First-principles data

r²SCAN run on ordered ZnSnAs0.5P1.5 (space group C2, No. 5), (210) slab finished: surface formation energy = 0.8 J/m2
r2SCAN+U run on Ni4V2O9 (space group P-3c1, No. 165), (10-14) slab (remark: may be polar) finished: surface formation energy = 1.2 J/m2
r²SCAN run on omega-RuCu2Al7, (102) slab finished: surface formation energy = 1.6 J/m2
r²SCAN run on DyMgPd (space group P-62m, No. 189), (11-20) slab finished: surface formation energy = 1.1 J/m2
r2SCAN+rVV10 run on ordered Mg0.5Zn0.5Te0.5Se0.5 (space group R3m, No. 160), (10-14) slab finished: surface formation energy = 0.7 J/m2